Simulation summary

Calculations on Al replacing Si (Al_Si) (site 2 of 3) in 6H-carborundum (1 in 24) with PBE yield a lattice parameter a of 3.098 angstrom, a lattice constant c of 15.25 angstrom, a doped-site bond distance d_avg, averaged over the 4 nearest neighbours of 1.986 angstrom and a change in average atomic volume of 0.677 %.
Calculations on Sb substituting for Se in Mg2SnZn3S3Se3 (P31m) (1 in 9) with PBE yield a lattice parameter a of 7.045 angstrom, a lattice constant c of 7.016 angstrom, a doped-site bond distance d_avg, averaged over the 4 nearest neighbours of 2.696 angstrom and a change in average atomic volume of 0.219 %.
Calculations on an In5P3As2(11-20) slab (R3m, #160) (6.4 Å film) with PET-MAD-S 1.6 (machine-learned potential) yield a surface energy γ of 0.71 J/m².
With PBE, we obtain for a sheet of Sb2Se2S (remark: doubtful) a conduction band minimum below the vacuum level of 4.49 eV.
With PBE, we obtain for a TaNbO5(0 1 0) slab (P21/m, #11) (5.8 Å film) a surface energy γ of 0.61 J/m².
With PBEsol, we obtain for RbSbO3 (Pm-3m, #221) a maximum phonon frequency at Γ (simulation cell) of 739.8 cm-1.
Calculations on titanium mononitride (TiN) (I4/mmm, #139) (under +0.75% of biaxial strain in the (001) plane) with PBEsol yield a lattice parameter a of 2.997 angstrom and a lattice constant c of 4.189 angstrom.
With LDA, we obtain for the neutral Y vacancy (V_Y) in sodium yttrium sulfide (NaYS2) (R-3m, #166) (28-atom cell, from the pure elements) (remark: doubtful: it includes the strain energy of another functional's geometry) an E_f of 10.31 eV.
Calculations on kesterite Ag2ZnSiSe4 with MACE-MPA-0 (machine-learned potential) yield a frequency of the lowest Γ-point optical mode (negative values denote imaginary frequencies) of 21.80 cm-1.
With LDA, we obtain for a 2D sheet of SnPb3O4 (I4mm, #107) (1 layer) (remark: doubtful: it includes the strain energy of another functional's geometry) a ΔE_f of -1.35 eV/atom.
Calculations on a (0001) surface slab of elemental silver (Ag) (about 14 Å thick, with Ni for the outermost Ag) with PBE (remark: doubtful) yield a magnetic moment of 0.22 μB per atom.
Calculations on the (100) surface of In2AlNAs2 (Imm2) (3.8 Å film) with PBE yield an average nearest-neighbor distance of 2.246 angstrom, a film thickness (nucleus to nucleus) of 3.954 angstrom and a shortest interatomic distance of 1.796 angstrom.
Measurements on SiO2 (amorphous) find an ionisation energy of 9.4 eV. With PBEsol, we obtain for an α-quartz silicon dioxide(0001) slab (9.1 Å film) an ionization energy of 8.36 eV.
With HSE06@PBE, we obtain for a HfSiC2(11-20) slab (R3m, #160) (6.6 Å film) an ionization energy of 4.18 eV.
With optB88-vdW, we obtain for a (11-20) surface slab of AlBN2 (about 7 Å thick ({110} on the underlying cubic axes)) a conduction band minimum below the vacuum level of 3.02 eV.
With PET-OMAD-S (machine-learned potential), we obtain for Cd2Hg2SeTe3 (R3m, #160) (remark: without LO-TO splitting) a highest optical phonon frequency at Γ of 178 cm-1.
Calculations on Sn replacing Zr (Sn_Zr) in rock-salt zirconium mononitride (Fm-3m, #225) (1 in 16) with PBE yield a substitution energy of 6.01 eV.
Calculations on Si replacing As (Si_As) in Pd5CdAs (P4/mmm, #123) (1 in 4) with r2SCAN yield a D(E) averaged from about 0.4 eV below to about 0.4 eV above E_F of 0.370 states/eV per atom.
With PBEsol, we obtain for a HP3-silicon(IV) sulfide(1 1 0) slab (14.0 Å film) (remark: doubtful: it includes the strain energy of another functional's geometry) a surface energy γ of 0.76 J/m².
Experimentally, LiTaO3 (R3c) has a C44 of 96 GPa, a Poisson's ratio of 0.207 (trigonal, 298 K, Hill average of measured adiabatic single-crystal elastic constants), a longitudinal speed of sound of 6.2 km/s (single crystal), a transverse speed of sound of 3.514 km/s (trigonal, 298 K, Hill average of single-crystal elastic constants) and a Debye temperature of 452 K (single crystal, diffraction). With MACE-MPA-0 (machine-learned potential), we obtain for ferroelectric lithium metatantalate (R3c, #161) a C44 of 86.71 GPa, an isotropic Poisson ratio (VRH) of 0.214, a longitudinal acoustic velocity (polycrystalline average) of 5.635 km/s, a speed of sound (shear waves, polycrystal) of 3.400 km/s and an elastic Debye temperature θ_D of 505.3 K.
With PBEsol, we obtain for HfZrSn2O8 (Pmm2, #25) (remark: doubtful: two programs disagree under PBEsol) a reciprocal of the direction-averaged inverse hole effective mass of 4.514 m₀.
Experiment gives SrF2 (Fm-3m) an ionisation energy of 10.96 eV (printed as work function, counted from valence band top). With HSE06@PBE, we obtain for a cubic strontium difluoride(1 1 1) slab (16.9 Å film) an ionization energy of 9.49 eV.
Calculations on a RbKCl2(1 1 0) slab (P4/mmm, #123) (19.7 Å film) with PBE+D3 yield an ionization energy of 6.06 eV.
Calculations on a neutral Bi antisite on the Te site (Bi_Te) in CuBiOTe (P4/nmm, #129) (32-atom cell) with TPSS (remark: doubtful: the average over energy may be far from the value at the Fermi level itself, and can even change the other way) yield a D(E) averaged from about 0.4 eV below to about 0.4 eV above E_F of 0.166 states/eV per atom.
With MACE-MPA-0 (machine-learned potential), we obtain for CoCu (P-3m1, #164) a ΔE_f of 0.06 eV/atom.
With PBE+D3(BJ), we obtain for BiTe (P-3m1) a calculated HOMO-LUMO gap of 0.051 eV.
With rVV10, we obtain for a neutral Te self-interstitial (Te_i) in MnBi2Se2Te2 (P1, #1) (28-atom cell) a total magnetization of the cell of 0.000 Bohr magnetons and a largest on-site spin moment of 4.112 Bohr magnetons.
Calculations on W replacing Ta (W_Ta) in Al2TaNbO8 (Pnc2, #30) (1 in 4) with PBE yield a total magnetization of the cell of 1 Bohr magnetons.
With r2SCAN, we obtain for a MnP-type nickel monogermanide(0 1 0) slab (5.2 Å film) a work function Φ of 4.57 eV.
With PBEsol, we obtain for FeSi-type ZrSb a D(E) averaged from about 0.4 eV below to about 0.4 eV above E_F of 0.459 states/eV per atom.
With r2SCAN, we obtain for the (11-20) surface of V2CSi (R-3m) (5.7 Å film) a surface energy γ of 2.37 J/m².
With r2SCAN, we obtain for Cl substituting for C (site 2 of 4) in Zr2CN (Pm) (25% Cl) a D(E) averaged from about 0.4 eV below to about 0.4 eV above E_F of 0.316 states/eV per atom.